| crystal | symmetry | functional | remark | cell volume per atom [A^3/atom] |
|---|---|---|---|---|
| Cr2CO | P-6m2 | PBE | doubtful | 9 |